Simulation summary

ZrNb3C4 in R-3m, (01-18) surface by DFT (r2SCAN) → E_ads(O) from r2SCAN -0.182 eV